Simulation summary

Calculations on substitutional La on the Si site (La_Si) in silicon carbodiimide nitride (Aea2) with DD-RSH-CAM (remark: less sure for a partly filled d or f shell; this method missed its lab check) yield a transition level above valence band (+3/+1) of 1.08 eV, a transition level below conduction band (+3/+1) of 6.38 eV, a transition level above valence band (+1/0) of 1.37 eV and a transition level below conduction band (+1/0) of 6.09 eV.
With RPBE, we obtain for a single tungsten atom adsorbed on the Si-terminated (101) facet of C11b-structured WSi2 (ideal surface with the energetically preferred termination) (remark: not checked against measurements; uses lower magnetic states in which it wasn't relaxed; this ideal face wouldn't be stable in equilibrium; may not be converged with the cell's size) an effective formation energy (against the bulk, stoichiometric crystal at 300 °C) of 2.11 eV.
With RPBE//r2SCAN+rVV10, we obtain for the etch reaction MgF2(s) + 2 HI(g) → MgI2(g) + 2 HF(g) of bulk MgF2 (P42/mnm) (remark: only r2SCAN+rVV10 has a lab check's verdict) an overall reaction energy per atom removed of 2.56 eV.
With r2SCAN ΔSCF, we obtain for an In atom (with a share of the trapped electrons; neighbours O at 2.14, 2.18, 2.26 and 2.41 Å; nearest metal In at 2.93 Å; 2.09 Å from the defect) at an O vacancy (charge 0; the missing O was bonded to 2 In and 1 Zn; nearest metals In at 2.0 Å, In at 2.1 Å, Zn at 2.6 Å, Zn at 2.8 Å and Zn at 3.4 Å) in amorphous indium zinc oxide with an atomic In:Zn ratio of 1:3 (remark: not checked against measurements; a learned potential made the glass; it may ionize in a larger cell) a core-level In 3d binding-energy shift (relative to its element's mean in the defect-free film) of -0.49 eV.
Calculations on an O atom (bonded to 3 Ga; 2.60 Å from the defect) at an O vacancy with one H 2.1 Å away (charge -1; as H on metal; the missing O was bonded to 3 Ga; the metals nearest to the vacant site are Ga at 1.4 Å, Ga at 1.6 Å, Ga at 2.2 Å, Ga at 3.2 Å and Ga at 3.6 Å) in Ga2O3 (amorphous) with HSE06 on r2SCAN geometries (remark: such values missed their lab check; a learned potential made the glass; metals trap two of the electrons) yield a quadrupole coupling C_Q of ¹⁷O of 6.75 MHz.
Calculations on a single interstitial Co atom in a-TeO2 (charge state 0, ground-state site in each structural model, averaged over models) with r2SCAN meta-GGA (remark: a learned potential made the glass) yield a Bader charge of Co of 1.25 e and a net spin moment of 3 μB.
Calculations on the AbA AbA-stacked bilayer of WSSe (Se-W-S from the bottom) over WSSe (S-W-Se from the bottom) (1 GPa pressure applied perpendicular to the layers, first letter is the lowest site, anion sites in capitals) with HSE06-D3(BJ) on r2SCAN+rVV10 geometries (remark: not checked against measurements; sensitive to the layer spacing, which this method didn't relax) yield an energy (enthalpy) relative to AbA BcB stacking of 159.14 meV per unit cell.
With HSE06 hybrid DFT, we obtain for substitutional Hf on the La site paired with a missing La atom (Hf_La–v_La) in hexagonal lanthanum oxide (charge +1, spin 1/2, about C1 symmetry, nucleus: O with 1 O at 1.33 Å and 2 La at 2.63 to 2.79 Å, part of the defect and with the most spin) (remark: a lower, rearranged state exists) a net p spin on the atom (in its PAW sphere) of 0.468 electrons.
Calculations on the reactant-side complex (gas-phase protolysis, Ru(OH)2Cl2 + H2O → Ru(OH)3Cl + HCl) (multiplicity: singlet) with ωB97X-D3(BJ) yield a H-Cl distance (bond that the reaction forms) of 2.70 Å and a H-Cl Mayer bond order (bond that the reaction forms) of 0.03.
Calculations on substitutional Sb on the Ta site (Sb_Ta) in LiNbO3-type lithium tantalate with r2SCAN meta-GGA (remark: this charge state isn't settled) yield a distance from the Sb atom to its nearest neighbour, O (charge +2) of 1.93 Å and a displacement of the Sb atom from the lattice site (charge +2) of 0.17 Å.
With HSE06 hybrid DFT, we obtain for an As vacancy with added H near the Al2O3/As-terminated GaAs(001) interface (0.7 Å deep in GaAs, interface 1, top As-terminated GaAs(001)/Al2O3 interface) (remark: one site in one model; includes a wider rearrangement of the stack; the defect moves or rebonds away from this site; its depth differs with its charge; not checked against measurements) a binding energy (positive if bound) relative to interstitial H 7.3 Å into the GaAs (Fermi level at mid-gap of GaAs) of 2.13 eV and a binding energy (positive if bound) relative to interstitial H 7.3 Å into the GaAs (Fermi level at the CBM of GaAs) of 1.72 eV.
Calculations on substitutional Ca on the Al site paired with substitutional Zr on the Al site (Ca_Al–Zr_Al) in wurtzite aluminum nitride (P6_3mc) (charge +1, spin 1/2, about C1 symmetry, nucleus: Al with 4 N at 1.85 to 1.90 Å, 1.9 Å from the atom with the most spin, the lower in isotropic coupling's size of 2 such) with PBEsol on HSE06 geometries (remark: the isotropic part lacks core polarization) yield an isotropic ²⁷Al hyperfine coupling a of -18.7 MHz and an axial ²⁷Al hyperfine coupling b (A∥ = a + 2b) of 0.46 MHz.
Calculations on the reaction O-SiH2(NHtBu)* + OH → O-SiH(NHtBu)* + H2O (hydrogen abstraction by a radical; following O-H* + SiH2(NHtBu)2 → O-SiH2(NHtBu)* + tBuNH2; the grafted Si is bonded to one O of the surface) on α-cristobalite SiO2(101) surface with 4.9 single silanol groups/nm² (1.63 nm² supercell) with r2SCAN+rVV10 yield a zero-point correction to the reaction energy (from the separated reactants to the separated products) of 0.09 eV.
Calculations on the reaction Mo(NH2)I2* + H* → Mo(NH2)I* + HI* on Mo/N-terminated β-Mo2N(001) with RPBE//rev-vdW-DF2 (remark: the program warned about an electronic state; no saddle, and the path may rise further) yield an energy of the proposed path's top above the separately adsorbed reactants of 1.77 eV.
Calculations on one HF molecule in amorphous silicon nitride with excess silicon and 13 at.% incorporated H (SiN:H, simulated as Si52N56H16) (lowest-energy interstitial site of one cell, centre 2.36 Å from the nearest pristine host atom, shortest contact with the host H···N 1.64 Å) with r2SCAN+rVV10 (remark: not checked against measurements; the glass is a bond-switching model; for the intact gas, which may also react with the glass) yield a solution energy (from the free gas, negative if bound) of -0.55 eV and a zero-point correction to the solution energy of 0.07 eV.
Calculations on substitutional F on the O site paired with substitutional In on the Hf site (F_O–In_Hf) in monoclinic hafnium oxide (P2_1/c) (3-coordinate O site, mean O–Hf bond length 2.08 Å, spin-only moments 1 μB (charge -1) and 0 μB (charge -2)) with HSE06 hybrid DFT (remark: one charge is never the lowest (negative U); it has rearranged away from the named sites; one vibration describes it poorly; the host also self-traps holes; such barriers missed their lab check, and real ones can be far lower) yield a classical capture barrier from the configuration-coordinate curves (hole capture at charge -2) of 2.25 eV.
Calculations on a Ge dangling bond (backed by two Si and one Ge) near the interface of SiO2 on relaxed Si0.5Ge0.5(001) (0.9 Å into the Si0.5Ge0.5 from interface 1, total charge 0, reaction: Ge-H → bare Ge + H in a nearby bond) with HISS (remark: one path at one site in one model; the products have a lower arrangement; the same calculation in HSE06 missed its lab check) yield a reverse barrier of 0.39 eV and a reaction energy (final less initial state) of 2.07 eV.
Calculations on vacant O site near the junction of SiO2 with the (001) surface of Si (5.9 Å into the amorphous SiO2 from interface 1, total charge +1, reaction: Si-H-Si → Si-Si + H on a nearby anion) with HISS + transition-state theory with a kT/h prefactor (remark: one path at one site in one model; not checked against measurements) yield a log10 of the zero-point-corrected forward rate per second (at 125 °C) of -16.4, a log10 of the zero-point-corrected forward rate per second (at 400 °C) of -4.2, a log10 of the zero-point-corrected reverse rate per second (at 125 °C) of -9.7 and a log10 of the zero-point-corrected reverse rate per second (at 400 °C) of -0.2.
With RPBE on r2SCAN geometries, we obtain for substitutional Hf on the Si site (Hf_Si) in trinickel silicide (Pm-3m) (chemical potentials bounded by the elemental phases or spontaneous vacancy formation, competing compounds not considered) (remark: not checked against measurements) a solution energy (Ni-rich, Hf from bulk Hf) of -1.30 eV and a solution energy (Si-rich, Hf from bulk Hf) of 0.40 eV.
Calculations on Sr-Zr co-doped wurtzite GaN with 25% Sr and 25% Zr on the cation sites (zero stress, single Ga24Sr12Zr12N48 SQS, homogeneous polarization switching via the nonpolar h-BN-like phase) with DFT-LDA (remark: not checked against measurements) yield a switching barrier of 176.5 meV per formula unit, an energy of the reversed state relative to the start, with the dopants left in place of -2.3 meV per formula unit and a spontaneous polarization (half the charge switched along c) of 99.0 μC/cm².
Calculations on the reaction Cu* + Cl* + Hacnac(g) → Cu(acnac)* + HCl(g) (acnac = 4-iminopent-2-en-2-olate) at a top Cu atom (originally bonded to 3 Cl) on (110) facet of CuCl (1.60 nm² surface cell) with HSE06-D3(BJ)//r2SCAN+rVV10 (remark: not checked against measurements; the whole slab distorted, so it may not be the real surface) yield a reaction energy of the ligand's uptake of 0.64 eV.
Calculations on Os on Zr's site in monoclinic ZrO2 (P21/c) (charge +1, spin 3/2, about C1 symmetry, nucleus: O with 1 Os at 1.94 Å and 2 Zr at 2.23 to 2.25 Å, 1.94 Å from the atom with the most spin) with HSE06 hybrid DFT yield a net p spin on the atom (in its PAW sphere) of 0.124 electrons.
With r2SCAN+rVV10, we obtain for the band of the In-Cl stretch of Cl bonded to In (one mode per cell) at the reacting site after the step HfCl4 → HfCl3* + Cl* on InP(110) (bare) (cell area 1.5 nm²) (remark: not checked against measurements; noisy force constants; the product may have lower forms) an infrared intensity (per cell, field normal to the surface) of 4.1 km/mol.
Calculations on an ordered monolayer of the phosphonic acid C6H2F5O3P (R-PO(OH)2 → RPO3H* + H*, R = pentafluorophenyl, H* on a surface anion) on adsorbate-free monoclinic WO3(001) surface (packing density 1.84 molecules/nm², 1 per supercell) with rev-vdW-DF2 (remark: this kind of calculation missed its lab check; such changes were mostly too negative; protons moved, so the layer isn't quite the equation's product) yield a change in work function on coating (the step in the vacuum level, with no band bending) of -0.76 eV.
Calculations on the recoil ejection of N from the surface of initially bare Mo(110), then modified (added N: 3.6 per nm²) (kick along the outward normal to the N atom, which has 3 N-Mo bonds to the surface and is outermost, 0.84 nm² cell at 0 K, one trajectory after a recoil of 7.295 eV) with r2SCAN molecular dynamics yield a kinetic energy of the N along the normal (at 5.59 fs) of 5.52 eV, a kinetic energy of the N along the normal (at 12.78 fs) of 2.52 eV, a kinetic energy of the N along the normal (at 24.02 fs) of 1.01 eV, a kinetic energy of the N along the normal (at 40.22 fs) of 0.49 eV and a kinetic energy of the N along the normal (at 59.87 fs) of 0.33 eV.
With LAK on r2SCAN geometries, we obtain for an O atom (bonded to 4 Zn; 2.83 Å from the defect) at an O vacancy holding one H (charge -1; as H on metal; the missing O was bonded to 4 Zn; nearest metals Zn at 1.8 Å, Zn at 1.8 Å, Zn at 2.0 Å, Zn at 2.2 Å and Ga at 3.1 Å) in amorphous Ga-Zn oxide (Ga:Zn = 1:2) (remark: such values missed their lab check; a learned potential made the glass; it may ionize in a larger cell; metals trap two of the electrons, and in HSE06 such forms are almost never as stable as charge +1) a quadrupole coupling C_Q of ¹⁷O of 2.54 MHz.
Calculations on substitutional Al on the Si site paired with substitutional Mg on the Si site (Al_Si–Mg_Si) in beta-silicon nitride (P6_3/m) (lowest formation energy configuration for each q) with HSEsol (remark: not checked against measurements) yield a transition level above valence band (0/-1) of 0.48 eV, a pressure coefficient of the transition level's height above the valence band (0/-1) of 1 meV/GPa and a pressure coefficient of the transition level's depth below the conduction band (0/-1) of 13 meV/GPa.
Calculations on interstitial H near the interface of HfO2 on GaAs(110) (1.7 Å into the amorphous HfO2 from interface 2, the lower (110) face of GaAs against HfO2, bonded to 1 O at charge +1, bonded to 1 Ga + 1 Hf at charge -1) with HSE06 hybrid DFT (remark: one site in one model; the H stays a proton, with its electrons on the stack's own atoms) yield a net spin moment (charge state 0) of 1 μB, a length of the H atom's shortest bond, to O (charge state 0) of 0.994 Å, an intrinsic atomic orbital (IAO) charge of the H atom (charge state 0) of 0.38 e and a largest Hirshfeld spin of one atom, on Ga (charge state 0) of 0.34 μB.
With RPBE//rev-vdW-DF2, we obtain for bond cleavage in BH3* to yield BH2* and H* on Rh(211) with an acetylacetonate adlayer of 1.7 ligands nm⁻² (1.78 nm² cell, acac: acetylacetonate) an activation barrier from the adsorbed reactant of 0.21 eV.
Calculations on Co on a lattice site (Co_C) in cubic diamond (carbon) (charge -2, spin 3/2, about Td symmetry, nucleus: C with 4 C at 1.52 to 1.54 Å, 5.06 Å from the atom with the most spin, mean of 12 alike) with PBEsol on HSE06 geometries yield an isotropic ¹³C hyperfine coupling a of 0.60 MHz, an axial ¹³C hyperfine coupling b (A∥ = a + 2b) of 0.28 MHz and a net spin on the atom (in its Voronoi cell) of 0.004 electrons.
Calculations on Zn on Al's site near the interface of amorphous Al2O3 on amorphous InGaZnO4 (5.0 Å into the amorphous Al2O3 from interface 1, at a site bonded to 5 O, Fermi level at the VBM of amorphous InGaZnO4, against hcp Zn and fcc Al) with r2SCAN meta-GGA (remark: one site in one model; not converged with the cell's size; not checked against measurements) yield a formation energy (charge -1) of 6.92 eV.
Calculations on the O atom (of those within 4 Å) whose 1s level changes most at an O vacancy (charge 0) in amorphous indium gallium oxide with an atomic In:Ga ratio of 1:1 with r2SCAN with a full core hole (remark: such values missed their lab check; a learned potential made the glass; some sites may ionize in a larger cell; some sites aren't minima in HSE06; some sites include a lasting rearrangement of the glass) yield a shift of the centroid of the O K-edge absorption (relative to the same atom without the defect, mean over 32 sites) of -0.07 eV, a shift of the centroid of the O K-edge absorption (relative to the same atom without the defect, lowest of 32 sites) of -0.58 eV, a shift of the centroid of the O K-edge absorption (relative to the same atom without the defect, highest of 32 sites) of 0.35 eV, a scatter (1σ) of the shift of the centroid of the O K-edge absorption (over 32 sites) of 0.22 eV, a shift of the centroid of the O K-edge absorption (relative to the same atom without the defect, mean over the 5 sites where it's bonded to 3 Ga) of -0.17 eV and a shift of the centroid of the O K-edge absorption (relative to the same atom without the defect, mean over the 11 sites where it's bonded to 2 In and 1 Ga) of -0.06 eV.